Simulation summary

Calculations on In2SeS2 (R-3m) with r²SCAN+rVV10 yield a heat of formation of -0.71 eV atom⁻¹.

Calculations on Tl2Si2O5 (Pbcn) with HSE yield a heat of formation of -2.17 eV atom⁻¹.

With r²SCAN, we obtain for the titanium nitride Ti<sub>5</sub>N<sub>2</sub> (C2/c, No. 15) a heat of formation of -1.22 eV atom⁻¹.

As measured, PdCl2 (Pnnm) has a formation enthalpy of -0.5983 eV/atom (orthorhombic, 298 K). Calculations on PdCl2 (Pnnm) with r²SCAN yield a heat of formation of -0.63 eV atom⁻¹.

Calculations on LiScAu6 (Fm-3m) with r²SCAN yield a heat of formation of -0.43 eV atom⁻¹.

With r²SCAN+D4, we obtain for HgBi<sub>2</sub>Se<sub>2</sub>S<sub>2</sub> (R-3m, No. 166) a heat of formation of -0.35 eV atom⁻¹.

Calculations on the hafnium titanium nitride HfTi<sub>3</sub>N<sub>5</sub> (Cmcm, No. 63) with GGA-PBEsol yield a heat of formation of -1.72 eV atom⁻¹.

With r²SCAN, we obtain for intermetallic TiAuAl (P6<sub>3</sub>/mmc, No. 194) a heat of formation of -0.56 eV atom⁻¹.

With GGA-PBEsol, we obtain for monoclinic Ti<sub>2</sub>La<sub>2</sub>O<sub>7</sub> a heat of formation of -3.42 eV atom⁻¹.

Calculations on TiHf<sub>5</sub>Ba<sub>2</sub>Ra<sub>4</sub>O<sub>18</sub> (Amm2, No. 38) with r²SCAN yield a heat of formation of -3.55 eV atom⁻¹.

Calculations on the potassium lutetium tungsten oxide KLuW<sub>2</sub>O<sub>8</sub> (P-3m1, No. 164) with r²SCAN yield a heat of formation of -2.71 eV atom⁻¹.

Experiment gives GaP (zincblende, F-43m) a formation enthalpy of -100.2 kJ/mol (298 K). With r²SCAN, we obtain for rock-salt GaP (Fm-3m, No. 225) a heat of formation of -0.03 eV atom⁻¹.